Computed values

Q: What does r2SCAN+D3(BJ) give for orthorhombic Se2Ta (space group Fmm2) ((010) biaxial strain, ε_∥ = +2%, ε_⊥ = 0)?
A: The DOS within ~0.2 eV of E_F is 0.809 states/eV per atom, the mean Fermi velocity ⟨v_F⟩ is 2.591 10⁵ m/s, the E_strained − E_unstrained is 12.09 meV per atom and the ⟨σ_∥⟩ (tension positive) is 4.147 GPa.

Q: What does PBEsol give for CoGaGe (space group P4/nmm) (+1.2% biaxial strain in the (001) plane)?
A: The average volume per atom is 14.2 Å³/atom.

Q: What does PBEsol give for VNi (space group Pm-3m)?
A: The magnetic moment is 0.57 μ_B/atom.

Task: estimate the HSEsol result for tetragonal HfInPd2 (space group P4/mmm).
Answer: DOS within ~0.2 eV of E_F 0.338 states/eV per atom and mean Fermi velocity ⟨v_F⟩ 5.461 10⁵ m/s

Task: estimate the rVV10 result for monoclinic C2F2O4Xe (space group C2/m) (ε_biax = -4.5% in the (100) plane) (remark: without LO-TO splitting).
Answer: highest-frequency Γ mode without LO–TO splitting 2279 cm^-1

Task: estimate the revTPSS result for Li2HgSnS2Se2 (space group Fmm2).
Answer: formation enthalpy -0.75 eV atom⁻¹

Task: estimate the GW (G0W0 from PBE) result for orthorhombic CaHf3O9Pb2 (space group Cmmm) (at 1.5 gigapascals).
Answer: calculated VBM–CBM gap 3.45 eV

Task: estimate the MEAM (force field) result for orthorhombic Ni5Pt7 (space group Pmm2).
Answer: polycrystalline shear modulus in the Voigt-Reuss-Hill approximation 67.03 GPa, Hill Young's modulus E_H 183.7 GPa, Hill-averaged Poisson ratio 0.370, isotropic aggregate V_P 4.368 km/s, polycrystalline transverse sound velocity 1.981 km/s and Θ_D (elastic) 279.7 K

Task: estimate the r2SCAN result for monoclinic As2Ca4CdMgP2 (space group Cm) (ε_biax = +1% in the (001) plane).
Answer: average volume per atom 24.9 Å³/atom

Task: estimate the PBEsol result for monoclinic Al5NbTi6 (space group P2/m) (under +4.5% shear between [100] and [010]).
Answer: calculated VBM–CBM gap 0.00 eV

Task: estimate the mTASK result for triclinic C22H18Cl2N2Pd (space group P-1) (at 6 gigapascals).
Answer: calculated direct band gap 3.110 eV

Q: What does HSE06 give for monoclinic MoP2 (space group C2/m) (+1.2% axial strain in the [001] direction)?
A: The average volume per atom is 14.4 Å³/atom.

Q: What does PET-MAD-S 1.6 (machine-learned potential) give for monoclinic BiCsH (space group C2/m)?
A: The lowest optical phonon frequency at Γ (imaginary shown as negative) is 29.77 cm^-1.

Q: What does LDA give for orthorhombic GeO4Zr (space group Cmmm)?
A: The electron effective mass is 0.38 m_e.

Task: estimate the PBEsol+DMFT result for cubic PdTi (space group Pm-3m) (at 16 gigapascals).
Answer: largest paramagnetic-state d-shell local moment at long times 0.326 Bohr magnetons, instantaneous d-shell moment (maximum over sites) 1.679 Bohr magnetons and mass enhancement m*/m 1.269

Q: What does PBEsol give for tetragonal CsCu2F6Rb (space group I422) (at 4 gigapascals)?
A: The average volume per atom is 13.7 Å³/atom.

Q: What does PBEsol+D3 give for triclinic C4H4Cl2 (space group P-1)?
A: The electron effective mass is 1.49 m_e.

Task: estimate the PBE0 result for trigonal S5Se2TeZn8 (space group P3m1).
Answer: calculated VBM–CBM gap 1.86 eV

Task: estimate the PET-OMat-S (machine-learned potential) result for tetragonal Cr5In2Ti (space group P-4m2).
Answer: polycrystalline shear modulus in the Voigt-Reuss-Hill approximation 47.53 GPa, Hill Young's modulus E_H 123.9 GPa, single-crystal elastic constant C11 213.1 GPa, single-crystal elastic constant C12 30.12 GPa, single-crystal elastic constant C13 64.87 GPa and single-crystal elastic constant C33 202.9 GPa

Task: estimate the LDA result for trigonal Al3Ca3NbO14Si2 (space group P321) (remark: doubtful).
Answer: m_h* (harmonic average over directions) 2.975 m_e

Q: What does r2SCAN+rVV10 give for monoclinic BrPdS (space group C2/m) (ε_biax = +1.5% in the (001) plane)?
A: The E_strained − E_unstrained is 2.433 meV per atom and the ⟨σ_∥⟩ (tension positive) is 1.164 GPa.

Q: What does HSE06@PBE give for monoclinic O6Pb2SnZr (space group Pm) ((001) biaxial strain, ε_∥ = +1.5%, ε_⊥ = 0)?
A: The calculated direct band gap is 3.603 eV.

Q: What does HSE06 give for rhombohedral CaO8Se2Tl2 (space group R-3m)?
A: The calculated direct band gap is 5.634 eV.

Q: What does SOGGA give for orthorhombic NbNi2 (space group Immm)?
A: The formation enthalpy is -0.26 eV atom⁻¹.

Task: estimate the PBEsol result for trigonal Au2Ga2Sn (space group P3m1).
Answer: average volume per atom 20.9 Å³/atom

Q: What does LDA give for InNiF3 (space group Pm-3m)?
A: The largest single-site spin moment (m_max) is 1.516 Bohr magnetons.

Q: What does PBEsol give for trigonal Ca3Ga3O14Sn2V (space group P321)?
A: The average volume per atom is 12.8 Å³/atom.

Q: What does PBEsol give for Fe2Pt5Zn (space group I4/mmm) (spins ferromagnetic)?
A: The average volume per atom is 14.0 Å³/atom.

Task: estimate the r2SCAN result for orthorhombic BSiTi3 (space group Cmcm) (at 2 gigapascals).
Answer: average volume per atom 14.0 Å³/atom

Q: What does PBEsol give for LaSc2Si4 (space group Immm)?
A: The average volume per atom is 19.1 Å³/atom.

Task: estimate the PBEsol result for tetragonal Ag2CdPd4Zn (space group P4/mmm).
Answer: formation enthalpy -0.27 eV atom⁻¹

Task: estimate the PBEsol+SOC result for orthorhombic CrH4I2O2 (space group Pmna) (at 2.5 gigapascals).
Answer: largest single-site spin moment (m_max) 3.600 Bohr magnetons and maximum on-site orbital magnetic moment (absolute value) 0.007 Bohr magnetons